Relaxed structures from a DFT study of these cases:
- an O vacancy with added S near the interface of amorphous HfO2 on amorphous Al2O3
- an O vacancy near the interface of amorphous HfO2 on amorphous Al2O3

They can include metastable forms and reference structures, such as a clean host or a free molecule. Learned potentials proposed many of the starting structures, and made any amorphous part.

A periodic cell (Al52Hf40O157S, charge +6), relaxed in r2SCAN:
250
Lattice="11 0 0 0 11 0 0 0 23.3476" pbc="T T T"
Al 3.284 7.154 0.034
O 0.737 4.521 0.152
Hf 0.049 6.565 0.202
Hf 4.676 2.35 0.432
Hf 1.165 9.502 0.37
O 9.667 3.12 0.549
O 2.431 0.159 0.555
O 3.738 5.453 0.557
O 7.07 7.288 0.64
Hf 8.172 1.861 0.799
Hf 4.53 9.981 0.898
Hf 8.098 8.95 1.109
O 10.072 8.226 1.183
O 1.692 7.609 1.268
O 4.429 7.789 1.33
O 7.581 5.035 1.51
O 8.552 10.977 1.48
O 0.965 1.891 1.663
Hf 5.485 5.835 1.677
O 6.291 9.814 1.81
O 5.137 3.799 1.944
O 4.421 1.221 2.026
Hf 0.123 3.723 2.074
O 10.327 5.73 2.083
O 0.924 9.822 2.428
O 3.515 9.913 2.642
Hf 2.36 0.66 2.704
O 7.169 1.813 2.682
O 1.782 4.265 2.932
Hf 3.094 7.961 3.068
Hf 10.917 8.044 3.068
Hf 8.528 5.297 3.238
O 8.406 9.025 3.185
Hf 7.334 10.862 3.322
O 6.725 6.503 3.432
O 9.596 3.506 3.489
O 4.175 6.272 3.463
Hf 5.294 2.594 3.579
O 1.478 6.931 3.695
O 3.551 1.652 4.183
O 9.531 6.971 4.199
O 7.094 3.996 4.265
O 8.966 0.47 4.424
O 1.226 0.898 4.371
Hf 2.581 5.147 4.429
O 4.455 4.118 4.589
Hf 7.544 7.971 4.719
O 6.398 9.742 4.822
Hf 8.447 2.442 4.854
O 10.931 8.959 4.938
O 3.261 8.459 5.012
O 6.481 1.512 5.077
Hf 5.787 5.54 5.185
Hf 10.772 10.959 5.301
O 1.942 3.539 5.551
O 7.853 6.031 5.63
O 5.802 7.492 5.827
Hf 2.572 1.581 5.953
O 10.296 1.949 6.033
O 1.372 6.095 6.067
Hf 4.707 9.174 6.056
O 10.137 5.139 6.183
Hf 10.446 7.23 6.157
O 4.142 0.179 6.335
O 8.68 8.542 6.301
O 3.852 5.681 6.583
O 1.43 10.944 6.652
O 8.211 3.077 6.795
O 4.414 2.723 6.895
Hf 5.727 1.181 7.004
Hf 0.791 4.231 7.024
O 6.305 4.818 7.111
Hf 8.388 5.022 7.253
O 9.991 10.618 7.367
O 0.802 8.171 7.484
O 7.736 0.79 7.625
Hf 2.529 6.968 7.551
Hf 8.028 9.811 7.66
O 5.986 10.001 7.702
O 1.654 2.406 7.808
Hf 9.52 1.716 7.903
Hf 4.593 4.383 7.929
O 3.695 8.66 7.872
O 9.42 6.793 8.115
O 10.236 3.722 8.296
Hf 0.851 10.059 8.293
O 1.605 5.34 8.552
O 4.967 1.123 8.961
O 2.503 10.84 9.231
O 3.662 6.268 9.293
Hf 4.509 10.138 9.332
O 0.091 0.759 9.417
O 3.531 3.383 9.452
O 8.16 4.906 9.511
O 8.625 9.449 9.505
O 6.268 3.414 9.571
Hf 2.028 1.769 9.68
O 5.963 5.77 9.668
O 9.046 2.185 9.888
Hf 9.694 7.615 9.912
O 5.884 8.635 10.012
O 0.439 8.657 10.065
Hf 9.953 3.995 10.231
S 6.804 4.685 10.271
Hf 2.716 4.883 10.479
O 1.088 3.652 10.565
Hf 4.633 7.323 10.749
Hf 5.251 2.005 10.877
O 10.35 5.95 10.939
O 3.367 8.926 10.87
O 5.666 10.932 10.959
Hf 7.29 9.723 11.158
Hf 10.098 0.947 11.314
O 3.403 1.507 11.259
O 8.332 7.754 11.383
O 4.476 4.135 11.633
O 8.194 0.423 11.773
O 1.066 1.457 11.797
Hf 1.47 9.003 11.8
O 3.078 6.329 11.937
O 10.071 3.006 11.99
O 5.89 6.673 12.234
O 10.845 10.142 12.163
Al 0.819 3.22 12.335
O 6.314 2.131 12.65
Al 10.575 6.136 12.708
Al 2.602 1.254 12.848
Al 5.197 5.156 12.847
O 0.818 7.456 12.915
Al 7.464 7.281 12.951
O 7.109 9.093 13.035
O 0.741 4.868 13.067
Al 7.977 1.432 13.31
O 8.864 5.984 13.328
O 2.032 10.451 13.291
O 2.186 2.953 13.447
O 9.792 0.939 13.595
Al 2.419 6.674 13.608
O 4.113 0.706 13.682
Al 0.182 10.776 13.948
O 6.434 4.523 13.963
O 3.333 8.18 13.959
Al 5.517 1.6 14.188
O 8.542 2.892 14.24
Al 8.161 4.58 14.267
O 4.353 5.714 14.339
Al 3.556 10.035 14.335
O 6.931 0.535 14.506
Al 6.82 9.769 14.645
O 6.749 7.225 14.719
Al 1.499 4.119 14.777
Al 4.837 7.552 14.918
O 0.807 1.227 14.952
Al 10.134 2.194 14.954
O 5.148 9.402 15.003
O 1.947 5.856 15.115
O 10.677 9.687 15.214
O 10.76 3.886 15.315
Al 5.3 4.53 15.369
O 5.152 2.732 15.543
O 8.096 9.223 15.717
O 8.338 5.226 15.904
O 3.093 10.841 15.854
Al 8.095 7.392 15.986
Al 2.139 1.363 16.119
O 2.351 3.211 16.056
O 9.892 7.115 16.125
O 9.517 1.255 16.305
Al 9.204 10.447 16.449
Al 10.187 5.249 16.485
Al 10.98 8.492 16.505
O 4.257 7.23 16.56
Al 2.26 6.314 16.858
O 5.792 4.916 17.008
O 1.566 7.975 17.156
Al 5.483 2.366 17.337
Al 4.15 10.437 17.256
O 7.202 2.896 17.449
O 0.678 5.566 17.362
Al 7.585 4.728 17.472
O 7.265 7.153 17.529
O 5.323 0.689 17.645
Al 8.471 1.698 17.637
O 7.951 0.024 17.687
O 10.289 9.716 17.65
O 2.526 1.55 17.807
Al 2.527 3.402 17.849
Al 5.503 7.594 17.784
O 3.149 5.2 17.946
O 5.379 9.312 17.905
O 9.533 4.449 17.987
O 2.783 10.114 18.318
O 4.357 3.186 18.508
Al 4.839 5 18.576
Al 1.989 8.66 18.749
Al 6.658 10.351 18.668
O 1.123 3.558 18.936
Al 0.141 5.059 19.041
O 9.114 2.095 19.191
O 7.571 5.176 19.194
O 5.261 6.629 19.215
Al 7.883 7.05 19.348
Al 10.616 10.413 19.258
Al 2.571 0.546 19.38
O 7.376 8.898 19.527
O 0.752 0.7 19.565
O 9.599 7.021 19.551
Al 8.789 3.881 19.662
O 0.593 9.039 19.734
O 1.028 6.315 19.98
O 3.001 7.946 19.966
O 6.639 0.461 20.158
Al 0.884 2.368 20.225
O 5.3 4.481 20.345
O 2.649 2.033 20.375
O 9.363 10.771 20.403
Al 3.9 3.234 20.465
Al 10.902 7.612 20.492
Al 8.221 1.292 20.568
O 10.278 4.24 20.56
O 3.743 10.676 20.588
Al 2.61 6.349 20.796
O 7.813 3.081 20.925
Al 5.657 6.142 21.042
O 2.908 4.578 21.131
O 7.214 7.025 21.132
Al 3.918 8.912 21.18
Al 5.239 0.362 21.309
Al 7.157 8.796 21.271
O 5.017 2.293 21.477
Al 6.349 3.536 21.687
O 4.26 7.004 21.748
O 5.572 9.411 21.715
O 0.414 2.421 21.945
Al 9.536 10.636 22.144
O 0.057 8.137 22.204
O 8.492 1.036 22.333
Al 10.353 3.877 22.363
O 6.288 5.144 22.514
O 1.904 6.378 22.467
O 8.372 9.323 22.461
O 9.451 5.574 22.703
O 3.056 8.958 22.827
Al 2.483 4.574 22.916
O 0.082 10.966 22.9
O 5.177 0.467 23.082
O 2.791 2.813 23.238
Al 7.775 5.84 23.213
Al 1.329 1.536 23.258
O 6.624 2.756 23.326

A periodic cell (Al52Hf40O157S, charge +5, net moment 1 μB), relaxed in r2SCAN:
250
Lattice="11 0 0 0 11 0 0 0 23.3476" pbc="T T T"
Al 3.286 7.153 0.035
O 0.735 4.519 0.15
Hf 0.047 6.564 0.202
Hf 4.673 2.344 0.429
Hf 1.159 9.502 0.374
O 9.662 3.114 0.546
O 2.423 0.158 0.551
O 3.736 5.451 0.556
O 7.07 7.273 0.648
Hf 8.168 1.851 0.799
Hf 4.519 9.985 0.906
Hf 8.093 8.944 1.106
O 10.068 8.223 1.176
O 1.685 7.608 1.264
O 4.424 7.79 1.333
O 7.571 5.016 1.537
O 8.552 10.967 1.463
O 0.96 1.893 1.66
Hf 5.476 5.828 1.7
O 6.285 9.813 1.799
O 5.124 3.787 1.939
O 4.409 1.21 2.018
Hf 0.112 3.725 2.078
O 10.324 5.725 2.083
O 0.911 9.822 2.421
O 3.499 9.91 2.644
Hf 2.353 0.662 2.709
O 7.149 1.792 2.654
O 1.769 4.253 2.946
Hf 3.088 7.954 3.074
Hf 10.91 8.03 3.065
O 8.39 9.013 3.175
Hf 8.517 5.282 3.278
Hf 7.32 10.849 3.328
O 4.159 6.26 3.45
O 6.702 6.488 3.434
O 9.59 3.492 3.488
Hf 5.298 2.583 3.579
O 1.472 6.924 3.688
O 3.559 1.632 4.189
O 9.521 6.969 4.184
O 7.077 3.956 4.256
O 8.972 0.442 4.391
O 1.231 0.901 4.371
Hf 2.586 5.134 4.437
O 4.458 4.11 4.58
Hf 7.541 7.949 4.713
O 6.386 9.713 4.807
Hf 8.45 2.408 4.852
O 10.934 8.944 4.927
O 6.49 1.459 5.043
O 3.274 8.443 5.01
Hf 5.79 5.521 5.213
Hf 10.776 10.946 5.298
O 1.966 3.521 5.562
O 7.858 5.972 5.582
O 5.818 7.473 5.847
Hf 2.584 1.564 5.968
O 10.274 1.926 6.002
O 10.151 5.15 6.141
O 1.399 6.081 6.055
Hf 4.712 9.155 6.073
Hf 10.461 7.226 6.161
O 4.154 0.161 6.343
O 8.678 8.503 6.287
O 3.881 5.66 6.586
O 1.443 10.936 6.636
O 8.185 3.044 6.771
O 4.427 2.695 6.88
Hf 5.757 1.153 6.999
Hf 0.792 4.225 7.016
O 6.327 4.812 7.123
Hf 8.418 4.981 7.248
O 10.008 10.577 7.321
O 0.825 8.138 7.476
O 7.769 0.758 7.581
Hf 2.544 6.936 7.561
Hf 8.049 9.783 7.65
O 6.001 9.987 7.685
O 1.562 2.391 7.817
Hf 9.543 1.687 7.903
Hf 4.612 4.34 7.933
O 3.685 8.659 7.88
O 9.437 6.785 8.097
O 10.177 3.743 8.213
Hf 0.899 10.034 8.294
O 1.639 5.297 8.529
O 5.073 1.116 8.954
O 2.512 10.877 9.238
O 3.68 6.274 9.306
Hf 4.501 10.169 9.339
O 0.033 0.576 9.418
O 3.563 3.336 9.434
O 8.191 4.885 9.487
O 8.614 9.431 9.496
O 6.261 3.438 9.565
Hf 1.87 1.818 9.728
O 6.006 5.795 9.69
O 9.009 2.174 9.844
Hf 9.692 7.593 9.912
O 5.886 8.658 9.999
O 0.44 8.627 10.058
Hf 10.044 3.943 10.203
S 6.851 4.692 10.263
Hf 2.828 4.845 10.516
O 1.15 3.803 10.695
Hf 4.654 7.346 10.742
Hf 5.222 2.018 10.866
O 10.343 5.949 10.942
O 3.358 8.918 10.875
O 5.631 10.926 10.989
Hf 7.29 9.747 11.156
Hf 10.1 0.991 11.27
O 3.371 1.519 11.25
O 8.336 7.78 11.396
O 4.515 4.101 11.652
O 8.19 0.444 11.754
O 1.043 1.493 11.839
Hf 1.455 9.024 11.786
O 10.047 3.025 11.999
O 3.167 6.286 11.996
O 5.897 6.695 12.241
O 10.845 10.161 12.159
Al 0.795 3.261 12.384
O 6.314 2.139 12.64
Al 10.565 6.147 12.701
Al 2.599 1.286 12.849
Al 5.17 5.195 12.85
O 0.849 7.451 12.894
Al 7.464 7.304 12.952
O 7.092 9.114 13.038
O 0.671 4.875 13.167
Al 7.979 1.449 13.293
O 8.856 6.021 13.345
O 2.033 10.467 13.288
O 2.188 2.99 13.465
O 9.771 0.944 13.609
Al 2.439 6.694 13.622
O 4.108 0.732 13.691
Al 0.173 10.796 13.929
O 6.426 4.548 13.955
O 3.348 8.201 13.978
Al 5.522 1.621 14.174
O 8.534 2.91 14.246
Al 8.153 4.6 14.256
Al 3.549 10.06 14.331
O 4.359 5.738 14.369
O 6.932 0.555 14.504
Al 6.815 9.792 14.648
O 6.739 7.252 14.731
Al 1.48 4.143 14.799
O 0.801 1.244 14.945
Al 4.84 7.575 14.939
Al 10.122 2.202 14.955
O 5.143 9.438 15.045
O 1.954 5.879 15.132
O 10.681 9.703 15.21
O 10.753 3.875 15.37
Al 5.308 4.544 15.366
O 5.157 2.749 15.539
O 8.096 9.238 15.716
O 8.33 5.238 15.905
O 3.077 10.854 15.854
Al 8.092 7.405 15.985
Al 2.131 1.38 16.113
O 2.349 3.229 16.066
O 9.889 7.128 16.132
O 9.521 1.264 16.314
Al 9.209 10.461 16.439
Al 10.179 5.255 16.492
Al 10.98 8.505 16.498
O 4.254 7.254 16.58
Al 2.255 6.324 16.87
O 5.789 4.928 17.011
O 1.562 7.986 17.159
Al 4.163 10.429 17.228
Al 5.478 2.373 17.326
O 0.669 5.58 17.373
O 7.197 2.903 17.455
Al 7.581 4.736 17.472
O 7.267 7.162 17.533
O 5.316 0.696 17.625
Al 8.469 1.707 17.636
O 10.287 9.725 17.647
O 7.951 0.033 17.683
O 2.51 1.561 17.806
Al 5.506 7.602 17.795
Al 2.518 3.411 17.854
O 5.386 9.319 17.925
O 9.524 4.458 17.993
O 3.142 5.211 17.961
O 2.799 10.118 18.309
O 4.354 3.192 18.505
Al 4.835 5.006 18.576
Al 1.994 8.673 18.746
Al 6.668 10.354 18.668
O 1.112 3.567 18.942
Al 0.129 5.071 19.049
O 9.117 2.1 19.19
O 7.565 5.181 19.195
O 5.255 6.632 19.219
Al 7.892 7.054 19.345
Al 10.614 10.417 19.255
Al 2.576 0.55 19.368
O 9.61 7.009 19.546
O 7.403 8.91 19.518
O 0.755 0.698 19.564
Al 8.783 3.886 19.661
O 0.593 9.043 19.729
O 1.031 6.316 19.988
O 2.997 7.952 19.968
O 6.636 0.467 20.151
Al 0.886 2.366 20.222
O 5.298 4.483 20.345
O 2.65 2.037 20.366
O 9.365 10.777 20.402
Al 3.901 3.237 20.462
Al 10.908 7.615 20.49
Al 8.22 1.295 20.563
O 10.266 4.249 20.567
O 3.733 10.68 20.589
Al 2.614 6.351 20.798
O 7.805 3.079 20.916
Al 5.665 6.144 21.042
O 2.907 4.578 21.132
O 7.21 7.037 21.111
Al 3.916 8.916 21.18
Al 5.235 0.36 21.303
Al 7.161 8.8 21.259
O 5.015 2.292 21.472
Al 6.347 3.535 21.685
O 4.261 7.003 21.747
O 5.574 9.414 21.689
O 0.413 2.421 21.94
Al 9.528 10.637 22.145
O 0.054 8.134 22.2
O 8.483 1.036 22.326
Al 10.35 3.876 22.365
O 6.305 5.144 22.505
O 1.905 6.378 22.467
O 8.368 9.321 22.454
O 9.445 5.568 22.714
O 3.057 8.958 22.827
Al 2.482 4.573 22.916
O 0.076 10.965 22.896
O 5.17 0.461 23.076
O 2.789 2.812 23.234
Al 1.324 1.535 23.259
O 6.62 2.753 23.321
Al 7.779 5.812 23.256

A periodic cell (Al52Hf40O157S, charge +5, net moment 1 μB), relaxed in r2SCAN:
250
Lattice="11 0 0 0 11 0 0 0 23.3476" pbc="T T T"
Al 3.308 7.154 0.025
O 0.764 4.519 0.149
Hf 0.071 6.562 0.201
Hf 4.703 2.348 0.433
Hf 1.196 9.492 0.352
O 9.691 3.116 0.539
O 3.764 5.453 0.548
O 2.447 0.156 0.552
O 7.1 7.284 0.66
Hf 8.192 1.864 0.803
Hf 4.555 9.983 0.912
Hf 8.107 8.959 1.11
O 1.734 7.589 1.233
O 10.095 8.243 1.16
O 4.441 7.809 1.324
O 7.564 5.013 1.509
O 8.595 10.995 1.503
O 0.998 1.909 1.662
Hf 5.457 5.846 1.738
O 6.326 9.832 1.811
O 4.418 1.231 2.022
O 5.136 3.804 1.957
Hf 0.143 3.74 2.087
O 10.314 5.726 2.061
O 0.974 9.785 2.414
O 3.543 9.933 2.647
Hf 2.375 0.671 2.708
O 7.127 1.811 2.653
O 1.769 4.324 2.966
Hf 3.025 7.999 3.044
Hf 10.842 8.098 3.083
Hf 8.517 5.279 3.217
O 8.456 9.033 3.183
Hf 7.385 10.897 3.335
O 4.095 6.305 3.413
O 9.606 3.497 3.483
O 6.714 6.463 3.473
Hf 5.289 2.608 3.599
O 1.397 6.983 3.717
O 3.55 1.673 4.175
O 9.476 6.941 4.201
O 7.152 4.029 4.337
O 1.221 0.889 4.368
O 8.971 0.55 4.487
Hf 2.586 5.211 4.47
O 4.484 4.166 4.596
Hf 7.519 7.98 4.718
O 6.382 9.772 4.778
O 10.879 9.021 4.915
Hf 8.473 2.523 4.95
O 3.206 8.511 4.983
O 6.496 1.557 5.106
Hf 5.79 5.558 5.333
Hf 10.773 10.991 5.346
O 1.96 3.528 5.515
O 7.776 6.139 5.814
O 5.753 7.539 5.772
Hf 2.578 1.563 5.973
Hf 4.673 9.195 6.013
O 10.35 2.065 6.122
O 1.296 6.076 6.107
Hf 10.454 7.189 6.107
O 10.05 5.061 6.154
O 8.659 8.632 6.231
O 4.123 0.172 6.295
O 3.832 5.787 6.515
O 1.4 10.96 6.684
O 4.353 2.657 6.875
O 8.178 3.111 6.888
Hf 0.715 4.13 6.916
Hf 5.708 1.179 7
O 6.189 4.823 7.266
Hf 8.343 5.068 7.389
O 0.847 8.239 7.407
O 9.937 10.68 7.384
Hf 2.47 7.057 7.639
Hf 7.988 9.832 7.621
O 7.688 0.824 7.702
O 5.951 10.023 7.668
O 1.719 2.379 7.814
Hf 4.357 4.375 7.896
O 9.554 6.883 7.92
O 3.741 8.646 7.879
Hf 9.48 1.756 7.985
O 1.995 5.102 8.302
Hf 0.74 10.087 8.331
O 10.286 3.733 8.371
O 4.841 1.089 8.947
Hf 4.453 10.096 9.321
O 2.396 10.781 9.337
O 0.028 0.844 9.419
O 8.48 9.288 9.428
O 8.388 5.334 9.498
O 4.408 5.814 9.452
O 3.508 3.418 9.635
O 6.363 3.36 9.646
Hf 2.072 1.832 9.718
Hf 9.521 7.422 9.848
O 8.947 2.231 9.936
O 2.355 7.116 9.882
O 5.813 8.548 9.997
O 0.145 8.731 9.962
Hf 9.791 4.072 10.245
Hf 2.507 5.114 10.284
O 1.045 3.703 10.515
S 6.497 4.499 10.666
Hf 4.454 7.369 10.758
Hf 5.33 1.827 10.858
O 10.514 5.989 10.936
O 5.723 10.861 10.876
O 3.445 9.113 11.047
Hf 7.305 9.631 11.139
Hf 10.099 1.006 11.323
O 3.48 1.488 11.312
O 8.315 7.732 11.431
Hf 1.414 8.997 11.541
O 5.246 4.106 11.588
O 8.223 0.338 11.758
O 1.105 1.5 11.765
O 10.088 3.038 12.025
O 10.874 10.181 12.112
O 3.366 5.92 12.161
O 5.868 6.728 12.192
Al 0.852 3.277 12.282
O 6.344 1.989 12.674
Al 10.627 6.171 12.692
O 0.95 7.465 12.8
Al 2.602 1.235 12.862
Al 5.076 5.336 12.925
Al 7.435 7.275 12.965
O 0.774 4.901 13.084
O 7.061 9.087 13.052
O 2.039 10.401 13.24
Al 7.99 1.35 13.33
O 8.906 5.987 13.322
O 2.241 2.992 13.395
O 9.802 0.906 13.593
Al 2.432 6.665 13.602
O 4.114 0.679 13.723
O 6.457 4.587 13.921
Al 0.233 10.733 13.892
O 3.418 8.121 13.975
Al 5.546 1.532 14.22
O 8.532 2.855 14.247
Al 8.189 4.56 14.233
Al 3.528 9.994 14.304
O 4.426 5.721 14.53
O 6.964 0.477 14.564
Al 6.818 9.713 14.688
Al 1.53 4.112 14.751
O 6.752 7.253 14.751
O 0.856 1.224 14.87
Al 10.161 2.179 14.914
Al 4.84 7.543 15.016
O 1.97 5.856 15.114
O 5.131 9.421 15.134
O 10.712 9.674 15.193
O 10.785 3.869 15.293
Al 5.421 4.502 15.383
O 5.227 2.719 15.537
O 8.135 9.198 15.732
O 3.048 10.78 15.836
O 8.359 5.213 15.886
O 2.37 3.186 16.03
Al 8.131 7.368 15.995
Al 2.155 1.332 16.09
O 9.93 7.096 16.118
O 9.586 1.249 16.299
Al 9.247 10.442 16.427
Al 10.222 5.224 16.465
Al 0.013 8.482 16.491
O 4.25 7.266 16.657
Al 2.294 6.296 16.862
O 5.851 4.91 17.03
O 1.587 7.955 17.149
Al 4.226 10.347 17.152
Al 5.528 2.331 17.327
O 0.708 5.539 17.354
O 7.244 2.877 17.463
Al 7.639 4.716 17.483
O 7.31 7.131 17.547
O 5.345 0.65 17.556
Al 8.535 1.697 17.63
O 10.327 9.708 17.636
O 8.005 0.025 17.681
O 2.529 1.533 17.779
Al 2.547 3.375 17.826
Al 5.55 7.579 17.832
O 3.18 5.165 17.936
O 5.453 9.293 17.945
O 9.556 4.428 17.968
O 2.874 10.085 18.282
O 4.393 3.152 18.488
Al 4.869 4.97 18.567
Al 2.047 8.654 18.725
Al 6.727 10.332 18.668
O 1.147 3.537 18.932
Al 0.177 5.048 19.038
O 9.172 2.084 19.193
O 7.624 5.167 19.209
O 5.289 6.595 19.233
Al 10.657 10.393 19.249
Al 2.634 0.521 19.334
Al 7.948 7.034 19.359
O 9.665 6.994 19.538
O 7.465 8.891 19.528
O 0.808 0.665 19.553
Al 8.829 3.866 19.665
O 0.645 9.023 19.711
O 1.086 6.299 19.96
O 3.044 7.936 19.955
O 6.677 0.455 20.14
Al 0.936 2.33 20.211
O 2.697 2.01 20.345
O 5.337 4.451 20.326
O 9.412 10.766 20.405
Al 3.939 3.214 20.451
Al 10.966 7.597 20.478
Al 8.261 1.281 20.563
O 10.304 4.258 20.562
O 3.78 10.665 20.574
Al 2.662 6.337 20.785
O 7.848 3.059 20.916
Al 5.698 6.122 21.034
O 2.952 4.562 21.122
O 7.251 7.024 21.125
Al 3.956 8.907 21.169
Al 5.272 0.35 21.301
Al 7.199 8.789 21.265
O 5.053 2.274 21.465
Al 6.382 3.518 21.672
O 4.298 6.994 21.743
O 5.615 9.408 21.689
O 0.45 2.416 21.928
Al 9.565 10.633 22.147
O 0.09 8.13 22.188
O 8.511 1.025 22.335
Al 10.383 3.876 22.359
O 1.932 6.366 22.445
O 6.334 5.129 22.476
O 8.397 9.326 22.465
O 9.466 5.572 22.711
O 3.085 8.96 22.807
Al 2.511 4.572 22.904
O 0.106 10.965 22.905
O 5.198 0.459 23.078
O 2.821 2.811 23.226
Al 7.786 5.826 23.229
Al 1.357 1.538 23.259
O 6.645 2.755 23.319
